{"compound": "SrPbAlTaO₆", "space_group": "F4̄3m", "method": "DD-r2SCANH", "theoretical band gap [eV]": 5.2}
{"compound": "Hg₆BeS₂Se₅", "space_group": "R3m", "method": "MACE-MPA-0+D3(BJ) (machine-learned potential)", "elastic constant C44 [GPa]": 9.93, "Poisson's ratio (Hill average)": 0.397, "longitudinal speed of sound in a polycrystal [km/s]": 3.009, "transverse speed of sound in a polycrystal [km/s]": 1.244, "elastic Debye temperature [K]": 140.4}
{"compound": "Cd2Sn3O8", "space_group": "C2/m", "method": "WC", "formation energy [eV per atom]": -1.5}
{"compound": "Mg4STe3", "space_group": "Cm", "system": "+2% biaxial strain in the (001) plane", "method": "PBE0", "theoretical smallest direct gap [eV]": 3.247}
{"compound": "ScYN2", "space_group": "P4mm", "method": "HSE06 hybrid DFT", "volume [Å³ per atom]": 13}
{"compound": "ZnGa₂SeSTe₂", "space_group": "P1", "method": "r2SCAN meta-GGA", "remark": "without LO-TO splitting", "highest zone-center phonon [cm⁻¹]": 319}
{"compound": "RbTlS", "space_group": "P3m1", "method": "RPA@r2SCAN", "formation energy [eV per atom]": -0.9}
{"compound": "TiNbMoCu", "space_group": "F-43m", "system": "+1% biaxial strain in the (001) plane, other dimensions held", "method": "HSE06 hybrid DFT", "theoretical band gap [eV]": 0.0}
{"compound": "Hf2Ti2N4SO", "space_group": "Amm2", "method": "DFT (PBEsol)", "hole mass (harmonic mean over directions) [m_e]": 0.596, "highest zone-centre vibration of the computed cell [cm⁻¹]": 837.2}
{"compound": "zinc-blende BeTe", "system": "biaxially strained by +2.4% in the (110) plane, cell otherwise fixed", "method": "HSE12s", "theoretical band gap [eV]": 2.7, "experiment": "unstrained BeTe (zinc blende, F-43m): band gap 2.8 eV (300 K, indirect, optical reflection)"}
{"compound": "Cr₂Co", "space_group": "Fd3̄m", "system": "-1.5% (111) biaxial strain", "method": "MEAM (force field)", "energy relative to the unstrained cell [meV/atom]": 13.27, "mean in-plane stress, positive in tension [GPa]": -11.45}
{"compound": "Mo2WB2", "space_group": "P4/mbm", "method": "r2SCAN meta-GGA", "resistivity from phonons at 300 K (in the basal plane) [μΩ cm]": 20.36, "resistivity from phonons at 300 K (along c) [μΩ cm]": 28.93, "electron-phonon coupling constant λ": 0.743, "electrons' mean free path at 300 K [nm]": 4.294}
{"compound": "NbTa₂Mo", "space_group": "F4̄3m", "method": "DFT (PBEsol)", "bulk modulus [GPa]": 217}
{"compound": "CaSb2SnO6", "space_group": "R3", "method": "HSE06+BSE", "binding energy of the lowest direct exciton [eV]": 0.538, "energy of the lowest bright exciton [eV]": 3.819, "refractive index at 589 nm with excitons": 2.266}
{"compound": "Ti3TaSe6Te2", "space_group": "P2/m", "method": "rev-vdW-DF2", "remark": "doubtful: it includes the strain energy of another functional's geometry", "formation energy [eV per atom]": -0.9}
{"compound": "Sn3SSe3Te2", "space_group": "P3m1", "method": "rVV10", "remark": "without LO-TO splitting", "highest zone-center phonon [cm⁻¹]": 259}
{"compound": "Ti2MoRu", "space_group": "Fm-3m", "method": "WC", "lowest optical phonon at the zone centre (negative if imaginary) [cm⁻¹]": 178.2}
{"compound": "ZrIr₂Zn", "space_group": "P4/mmm", "method": "r2SCAN meta-GGA", "remark": "without LO-TO splitting", "highest zone-center phonon [cm⁻¹]": 221}
{"compound": "Ta₂Nb₄Mo₅W", "space_group": "I4/mmm", "method": "PET-OMAD-S (machine-learned potential)", "transverse speed of sound in a polycrystal [km/s]": 2.188, "elastic Debye temperature [K]": 289.7}
{"compound": "BaCuSnSb", "space_group": "Cmcm", "method": "DFT (PBEsol)", "theoretical band gap [eV]": 0.0}
{"compound": "ordered Nb₀.₅Ta₁.₅Si", "space_group": "Fmm2", "method": "PET-OMat-S (machine-learned potential)", "volume [Å³ per atom]": 16}
{"compound": "CoNiTe₂O₂", "space_group": "P4mm", "system": "-2.4% (001) biaxial strain", "method": "DFT (PBEsol)", "lattice constant a [Å]": 3.606, "lattice constant c [Å]": 7.860, "density [g/cm³]": 6.577, "mean distance to the nearest neighbour [Å]": 2.064, "shortest distance from Ni to its first shell of neighbours [Å]": 1.883, "longest distance from Ni to its first shell of neighbours [Å]": 1.883}
{"compound": "Y4HfZrN6", "space_group": "C2/m", "system": "-1.2% biaxial strain in the (001) plane", "method": "AM05", "density of states within about 0.4 eV of the Fermi level [states/eV per atom]": 0.187}
{"compound": "ZrAuCd₂", "space_group": "P4/mmm", "method": "PET-OMat-S (machine-learned potential)", "bulk modulus [GPa]": 94}
{"compound": "TiPtRu₂", "space_group": "P4/mmm", "system": "keeping the TiPtNi₂ lattice", "method": "DFT-LDA", "density of states within about 0.2 eV of the Fermi level [states/eV per atom]": 0.871, "mean Fermi velocity [10⁵ m/s]": 4.767}
{"compound": "Zn₃InGaS₆", "space_group": "R3m", "method": "r2SCAN+D3(BJ)", "volume [Å³ per atom]": 20}
{"compound": "Ga4Pb", "space_group": "I4/m", "method": "DFT-LDA", "remark": "doubtful", "density of states within about 0.2 eV of the Fermi level [states/eV per atom]": 0.410}
{"compound": "WRu₂Cu", "space_group": "Fm3̄m", "method": "r2SCAN+rVV10", "volume [Å³ per atom]": 14}
{"compound": "MgSc₂ZrN₄", "space_group": "I4̄2m", "method": "DFT (PBEsol)", "remark": "without LO-TO splitting", "highest zone-center phonon [cm⁻¹]": 686}
{"compound": "BaGaAlTe4", "space_group": "P4/nbm", "method": "r2SCAN meta-GGA", "remark": "without LO-TO splitting", "highest zone-center phonon [cm⁻¹]": 329}
{"compound": "AgAuAlAsS₄", "space_group": "P1", "method": "HSE06 hybrid DFT", "remark": "doubtful: it relaxed to a cell whose proportions differ from the given one's by over 8%", "electron effective mass [electron masses]": 0.72}
{"compound": "TiPdNiSn", "space_group": "F-43m", "method": "HSE06 hybrid DFT", "remark": "doubtful: it includes the strain energy of another functional's geometry", "formation energy [eV per atom]": -0.6}